{"compound": "Ta₆V₇", "space_group": "R-3m, no. 166", "method": "PET-OMat-S (machine-learned potential)", "formation energy from the elements [eV atom⁻¹]": -0.08}
{"compound": "strontium hexaferrite (SrFe₁₂O₁₉)", "system": "point defect V(Fe)⁰ (site 1 of 5), 64-atom cell", "method": "hybrid DFT (HSE06)", "remark": "doubtful: the run may have ended in a false, metastable or unconverged electronic or spin state", "net magnetic moment of the simulation cell (spin only) [μ_B]": 100, "largest local spin magnetic moment μ_spin [μ_B]": 4.207}
{"compound": "Ba₂Au₃Zn₄Sn", "space_group": "C222, no. 21", "system": "point defect Ag(Zn) (site 2 of 3), 1 in 12", "method": "hybrid DFT (HSE06)", "substitution energy E_sub [eV]": 0.31}
{"compound": "Ga₃AlPAs₃", "space_group": "Pmm2, no. 25", "method": "GFN1-xTB (tight binding)", "cell volume per atom [A^3/atom]": 23.1}
{"compound": "BaNi₄O₈", "space_group": "R-3m, no. 166", "system": "point defect Co(Ni) (site 1 of 2), 6.25% Co", "method": "MS-PBEl", "DOS within ~0.4 eV of EF [states/eV per atom]": 0.466, "spin polarisation near the Fermi level [%]": 82.89, "net magnetic moment of the simulation cell (spin only) [μ_B]": 7, "largest local spin magnetic moment μ_spin [μ_B]": 1.069}
{"compound": "Ti4Mo3", "system": "(10-11) film, about 11 Å thick ({433} on the underlying cubic axes), with Hf for the outermost Ti", "method": "DFT (LDA)", "DOS within ~0.2 eV of EF [states/eV per atom]": 1.407}
{"compound": "Ru₅NiAl₆", "space_group": "P4/mmm, no. 123", "system": "point defect Fe(Ru) (site 3 of 3), 1 in 20", "method": "DFT (r2SCAN)", "unit-cell edge length a [Å]": 2.981, "c-axis lattice parameter [Å]": 17.61, "mean distance between the dopant and its 14 nearest neighbours [Å]": 2.755, "volume change per atom [%]": 0.004}
{"compound": "Ga2AlAs2Sb", "space_group": "Pm", "method": "B3PW91", "calculated largest spacing between adjacent energy levels near the Fermi level [eV]": 1.437, "calculated gap between the highest occupied and lowest unoccupied levels [eV]": 1.437}
{"compound": "CdZnSSe", "space_group": "Pmm2, no. 25", "system": "point defect Li(Zn) (site 2 of 3), 1 in 6", "method": "hybrid DFT (HSE06)", "substitution energy E_sub [eV]": 0.93}
{"compound": "Zr₅AlPb₂", "space_group": "C2/c, no. 15", "method": "hybrid DFT (HSE06)", "DOS within ~0.4 eV of EF [states/eV per atom]": 0.699}
{"compound": "BaMgAgGe₂(1 0 0) surface", "space_group": "I-4m2, no. 119", "system": "6.8 Å film", "method": "hybrid DFT (HSE06)", "work function [eV]": 3.51}
{"compound": "θ-tantalum mononitride", "space_group": "P-6m2, no. 187", "system": "point defect Nb(Ta), 5.56% Nb", "method": "DFT (r2SCAN)", "DOS within ~0.4 eV of EF [states/eV per atom]": 0.040}
{"compound": "Sr₄SbBr₅(1 0 0) surface", "space_group": "C2/m, no. 12", "system": "9.2 Å film", "method": "BEEF-vdW", "CBM depth below vacuum [eV]": 2.36}
{"compound": "BaNbRhAs₂(1 0 0) surface", "space_group": "I-4m2, no. 119", "system": "10.2 Å film", "method": "DFT-PBEsol", "DOS within ~0.2 eV of EF [states/eV per atom]": 0.589}
{"compound": "Ge₂Te₂S", "space_group": "Cmc2₁, no. 36", "method": "BEEF-vdW", "remark": "doubtful: it includes the strain energy of another functional's geometry", "formation energy from the elements [eV atom⁻¹]": -0.05}
{"compound": "BiCrF6", "space_group": "R-3", "method": "PBEsol+SOC", "largest local spin magnetic moment μ_spin [μ_B]": 2.781, "magnitude of the largest atomic orbital magnetic moment [μ_B]": 0.058}